[PET-MAD-S 1.6 (machine-learned potential)] VMoSi3Ge (space group Cm), +1.5% biaxial strain in the (100) plane: energy relative to the unstrained structure = 6.820 meV per atom, average in-plane normal stress (+ tensile, − compressive) = 5.442 GPa
[r2SCAN meta-GGA] intermetallic Sr2PdIn3 (space group Cm, #8): theoretical density = 6.259 g/cm³, mean nearest-neighbour (NN) spacing = 2.973 Å, length of lattice vector a = 11.37 Å, unit-cell edge length b = 4.834 Å, lattice constant c = 7.918 Å, conventional-cell β = 130.2 degrees
[DFT (PBEsol)] MgHg4O5 (space group I4/m), on the lattice of MgCd4O5: electronic DOS in a window of about ±0.2 eV centered on the Fermi energy = 0.252 states/eV per atom
[DFT-LDA] HgSbP (space group P3m1, #156): average volume per atom = 22 A^3/atom
[SevenNet-l3i5 (machine-learned potential)] RbAg2RhF6 (space group R-3): bulk modulus = 36 GPa
[WC] NbSi (space group Cmcm) (remark: doubtful: it includes the strain energy of another functional's geometry): E_form = -0.6 eV atom⁻¹
[DFT (PBEsol)] ScGe2 (space group Cmcm): E_form = -0.7 eV atom⁻¹
[DFT (PBEsol)] intermetallic MgScPdIn (space group F-43m, #216): E_form = -0.6 eV atom⁻¹